First-principles data

| Crystal | Case | Theory | Remark | ΔH(298 K) of reaction [eV] |
|---|---|---|---|---|
| reaction Rh(MeCp)(chd)(g) → Rh(s) + chd(g) + cyclo[C(CH2)CHCHCHCH](g) + 1/2 H2(g) | chd: 1,3-cyclohexadiene | CCSD(T) with measured sublimation enthalpies | - | 1.30 |
| the reaction Ru(acac)3(g) + 24 O3(g) → Ru(s) + 15 CO2(g) + 21/2 H2(g) + 24 O2(g) | acac: acetylacetonate | ωB97M-V with measured sublimation enthalpies | this method missed its lab check | -94.13 |
| reaction Al(CH3CH(CH2)CH3)3(g) + Ti(N(CH3)2)3Cp(g) → TiAl(s) + 5 CH3C(CH2)CH3(g) + 3 HCN(g) + 7/2 H2(g) | - | ωB97M(2) with measured sublimation enthalpies and rev-vdW-DF2's formation energy of the solid | the same calculation in ωB97M-V missed its lab check | 6.51 |
| reaction MoOF4(g) + 3 CH3CH2OH(g) → Mo(s) + 3 CH3CHO(g) + H2O(g) + 4 HF(g) | - | CCSD(T) with measured sublimation enthalpies | - | 1.70 |
| reaction Ir(CH2CHCH2)3(g) + AlH3(N(CH3)3)(g) → IrAl(s) + 11/2 C2H4(g) + HCN(g) + 2 H2(g) | - | CCSD(T) with measured sublimation enthalpies and rev-vdW-DF2's formation energy of the solid | - | 0.48 |
| reaction 5 Mo(N(CH3)2)4(g) + 3 SiH4(g) → Mo5Si3(s) + 16 HN(CH3)2(g) + 4 CH3NCH2(g) | - | CCSD(T) with measured sublimation enthalpies and rev-vdW-DF2's formation energy of the solid | - | -10.34 |
| reaction 6 AlH3(N(CH3)3)(g) + 1/2 [ScI3]2(g) → Al3Sc(s) + 3 AlI(g) + 6 N(CH3)3(g) + 9 H2(g) | - | ωB97M(2) with measured sublimation enthalpies and rev-vdW-DF2's formation energy of the solid | the same calculation in ωB97M-V missed its lab check | 5.48 |
| reaction 6 Al(N(CH3)2)3(g) + TiCpCl3(g) → Al3Ti(s) + 3 AlCl(g) + 18 CH3NCH2(g) + 5/2 C2H2(g) + 9 H2(g) | - | ωB97M(2) with measured sublimation enthalpies and rev-vdW-DF2's formation energy of the solid | the same calculation in ωB97M-V missed its lab check | 33.95 |
| reaction Ni(acac)2(g) + SiH2Cl2(g) → NiSi(s) + 3 C2H2(g) + 4 CO(g) + 4 H2(g) + 2 HCl(g) | acac: acetylacetonate | CCSD(T) with measured sublimation enthalpies and rev-vdW-DF2's formation energy of the solid | - | 10.50 |
| reaction 3 Mo(CO)6(g) + 4/3 SiH3Cl(g) → Mo3Si(s) + 1/3 SiCl4(g) + 18 CO(g) + 2 H2(g) | - | CCSD(T) with measured sublimation enthalpies and rev-vdW-DF2's formation energy of the solid | - | 6.14 |
| the reaction WCl5(g) + 9/2 SiH2I2(g) → WSi2(s) + 5/2 SiCl2(g) + 9 HI(g) | - | ωB97M(2) with measured sublimation enthalpies and rev-vdW-DF2's formation energy of the solid | the same calculation in ωB97M-V missed its lab check | 4.70 |
| reaction NiCp2(g) + 2 SiH3N(CH3)2(g) → NiSi2(s) + 2 CpH(g) + 2 HN(CH3)2(g) + H2(g) | - | ωB97M-V with measured sublimation enthalpies and rev-vdW-DF2's formation energy of the solid | this method missed its lab check | -1.44 |
| reaction MoF6(g) + 7 SiHCl3(g) → MoSi2(s) + 7/2 SiCl4(g) + 3/2 SiF4(g) + 7 HCl(g) | - | ωB97M(2) with measured sublimation enthalpies and rev-vdW-DF2's formation energy of the solid | the same calculation in ωB97M-V missed its lab check | -4.27 |
| reaction Ir(C2H4)2(acac)(g) + 7 HCOOH(g) → Ir(s) + 16 CO(g) + 29/2 H2(g) | acac: acetylacetonate | CCSD(T) with measured sublimation enthalpies | - | 11.38 |
| reaction 5 Al(CH3CH(CH2)CH3)3(g) + 2 Ni(CH2CHCH2)2(g) → Ni2Al3(s) + 2 Al(CH3CH(CH2)CH3)2(CH2CHCH2)(g) + 11 CH3C(CH2)CH3(g) + 2 CH3CCH(g) + 13/2 H2(g) | - | CCSD(T) with measured sublimation enthalpies and rev-vdW-DF2's formation energy of the solid | - | 5.50 |
| reaction Ru(tmm)(CO)3(g) + 1/2 Si2H6(g) → RuSi(s) + 2 C2H4(g) + 3 CO(g) + 1/2 H2(g) | tmm: trimethylenemethane | ωB97M-V with measured sublimation enthalpies and rev-vdW-DF2's formation energy of the solid | this method missed its lab check | -0.29 |